First-principles data

Within DFT (LDA), a neutral nitrogen vacancy (site 2 of 8) in Al<sub>7</sub>GaN<sub>8</sub> [#8] (32-atom supercell) (remark: doubtful) is found to have a net spin magnetic moment per cell of 0.118 Bohr magnetons and a highest spin moment of any atom of 0.019 Bohr magnetons.
Indium on the silicon site in C<sub>2</sub>HfSi [#160] (1 out of 7) was studied in DFT (PBEsol) (remark: doubtful), where its net spin magnetic moment per cell equals 0.236 Bohr magnetons and its highest spin moment of any atom equals 0.007 Bohr magnetons.
Boron on the zinc site (site 3 of 3) in Hg<sub>3</sub>S<sub>5</sub>SeZn<sub>3</sub> [#156] (1 out of 9) was studied in DFT (PBEsol) (remark: doubtful: the moment doesn't fit the electron count, so bands are partly filled on this k-mesh), where its net spin magnetic moment per cell equals 0.554 Bohr magnetons and its highest spin moment of any atom equals 0.028 Bohr magnetons.
A neutral In vacancy in YCdInO4 [R3m] (28-atom cell) was studied in r2SCAN+D3(BJ), where its net spin magnetic moment per cell equals 3 Bohr magnetons and its highest spin moment of any atom equals 0.597 Bohr magnetons.
Antimony on the selenium site (site 2 of 4) in MoSe<sub>4</sub>W [#164] (1 out of 24) was studied in PBE+D3(BJ) (remark: doubtful), where its net spin magnetic moment per cell equals 0.125 Bohr magnetons and its highest spin moment of any atom equals 0.018 Bohr magnetons.
Within DFT (PBE), neutral cobalt on the chlorine site in a sheet of Cl<sub>2</sub>Co (36-atom supercell) is found to have a net spin magnetic moment per cell of 36 Bohr magnetons and a highest spin moment of any atom of 2.498 Bohr magnetons.
Within DFT (LDA), niobium on the tungsten site in O<sub>3</sub>W [#59] (1-in-8 doping, with -1% equibiaxial strain parallel to (100)) (remark: doubtful) is found to have a net spin magnetic moment per cell of 0.004 Bohr magnetons and a highest spin moment of any atom of 0.002 Bohr magnetons.
Arsenic on the sulfur site (next to 3 Ga) in GaInS<sub>2</sub> [#164] (with 25% arsenic) was studied in HSEsol (remark: doubtful), where its net spin magnetic moment per cell equals 0.280 Bohr magnetons and its highest spin moment of any atom equals 0.090 Bohr magnetons.
Within DFT (r2SCAN), neutral interstitial oxygen in MoO<sub>6</sub>W [#99] (32-atom supercell) is found to have a net spin magnetic moment per cell of 2 Bohr magnetons and a highest spin moment of any atom of 1.497 Bohr magnetons.
A neutral antimony vacancy (site 2 of 2) in In<sub>4</sub>PSb<sub>3</sub> [#25] (32-atom supercell) was studied in LAK (remark: doubtful: the moment doesn't fit the electron count, so bands are partly filled on this k-mesh), where its net spin magnetic moment per cell equals 0.750 Bohr magnetons and its highest spin moment of any atom equals 0.098 Bohr magnetons.
K substituting for Sr in SrCeO3 [P3m1] (1 in 6) was studied in r2SCAN+D3(BJ) (remark: doubtful), where its net spin magnetic moment per cell equals 0.126 Bohr magnetons and its highest spin moment of any atom equals 0.030 Bohr magnetons.
A neutral O vacancy in ceria (CeO2) [Fm-3m] (24-atom cell) was studied in LAK, where its net spin magnetic moment per cell equals 2 Bohr magnetons and its highest spin moment of any atom equals 0.301 Bohr magnetons.
Tellurium on the iodine site in vacancy-ordered double perovskite Cs<sub>2</sub>I<sub>6</sub>Pt (with 16.7% tellurium) was studied in TPSS, where its net spin magnetic moment per cell equals 1 Bohr magnetons and its highest spin moment of any atom equals 0.404 Bohr magnetons.
Within DFT (PBE), a neutral hydrogen interstitial defect in Hf<sub>3</sub>O<sub>8</sub>Ti [#42] (24-atom supercell) is found to have a net spin magnetic moment per cell of 1 Bohr magnetons and a highest spin moment of any atom of 0.613 Bohr magnetons.
Nitrogen on the oxygen site (10-fold site) in HfO<sub>4</sub>Zr [#115] (with 6.25% nitrogen) was studied in DFT (LDA), where its net spin magnetic moment per cell equals 1 Bohr magnetons and its highest spin moment of any atom equals 0.403 Bohr magnetons.
Ga substituting for Hg in a sheet of HgSO4 (1 in 4) was studied in MS2, where its net spin magnetic moment per cell equals 1 Bohr magnetons and its highest spin moment of any atom equals 0.408 Bohr magnetons.